{"formula": "gaseous TiI(NMe2)3", "xc": "PBE0-D3(BJ)", "permanent dipole moment [D]": 4.21, "HOMO energy level [eV]": -6.49, "calculated E_gap (HOMO-LUMO) [eV]": 5.51, "E_ZPE [kJ mol⁻¹]": 647.0, "standard-state entropy at 298 K [J/(mol K)]": 555, "strongest IR band position (harmonic) [cm⁻¹]": 2986}
{"formula": "gaseous W(O)Me4", "xc": "PBE0-D3(BJ)", "permanent dipole moment [D]": 2.25, "HOMO energy level [eV]": -7.55, "calculated E_gap (HOMO-LUMO) [eV]": 4.54, "E_ZPE [kJ mol⁻¹]": 382.2, "standard-state entropy at 298 K [J/(mol K)]": 420, "strongest IR band position (harmonic) [cm⁻¹]": 1056}
{"formula": "gaseous W(C2H5)F5", "xc": "ωB97X-D3(BJ)", "total dipole moment [D]": 2.50}
{"formula": "gaseous AsF3", "case": "name: arsenic trifluoride", "xc": "ωB97M-V without VV10//ωB97X-D3(BJ)", "permanent dipole moment [D]": 2.67}
{"formula": "gaseous MoO2(OMe)2", "xc": "PBE0-D3(BJ)", "permanent dipole moment [D]": 3.37, "HOMO energy level [eV]": -8.74, "calculated E_gap (HOMO-LUMO) [eV]": 6.93, "E_ZPE [kJ mol⁻¹]": 236.8, "standard-state entropy at 298 K [J/(mol K)]": 416, "strongest IR band position (harmonic) [cm⁻¹]": 1125}
{"formula": "gaseous TiH(N(CH3)2)3", "xc": "ωB97X-D3(BJ)", "total dipole moment [D]": 1.98}
{"formula": "gaseous Ta(NH2NH)F4", "xc": "ωB97X-D3(BJ)", "total dipole moment [D]": 6.50}
{"formula": "gaseous [TiEt4]2", "xc": "PBE0-D3(BJ)", "permanent dipole moment [D]": 0.07, "HOMO energy level [eV]": -6.84, "calculated E_gap (HOMO-LUMO) [eV]": 5.66, "E_ZPE [kJ mol⁻¹]": 1329.8, "standard-state entropy at 298 K [J/(mol K)]": 901, "strongest IR band position (harmonic) [cm⁻¹]": 547}
{"formula": "gaseous Si(CF3)F", "case": "name: fluoro(trifluoromethyl)silicon", "xc": "ωB97M-V without VV10//ωB97X-D3(BJ)", "permanent dipole moment [D]": 2.11}
{"formula": "gaseous BH2(OMe)", "xc": "PBE0-D3(BJ)", "permanent dipole moment [D]": 1.63, "HOMO energy level [eV]": -8.62, "calculated E_gap (HOMO-LUMO) [eV]": 8.11, "E_ZPE [kJ mol⁻¹]": 167.5, "standard-state entropy at 298 K [J/(mol K)]": 268, "strongest IR band position (harmonic) [cm⁻¹]": 1401}
{"formula": "gaseous Ga(CF3)Cl2", "xc": "PBE0-D3(BJ)", "permanent dipole moment [D]": 0.27, "HOMO energy level [eV]": -9.31, "calculated E_gap (HOMO-LUMO) [eV]": 7.27, "E_ZPE [kJ mol⁻¹]": 42.8, "standard-state entropy at 298 K [J/(mol K)]": 406, "strongest IR band position (harmonic) [cm⁻¹]": 1174}
{"formula": "isolated neutral Fe–Hg diatomic system", "case": "positive sign corresponds to δ+ on Hg, lowest electronic state obtained", "xc": "scalar-relativistic r2SCAN", "dipole moment with the atoms 1.4 Å apart [D]": 1.20, "dipole moment with the atoms 1.5 Å apart [D]": 0.07, "dipole moment with the atoms 1.6 Å apart [D]": 0.22, "dipole moment with the atoms 1.8 Å apart [D]": 0.31, "dipole moment with the atoms 2 Å apart [D]": 0.34, "dipole moment with the atoms 2.2 Å apart [D]": 0.38}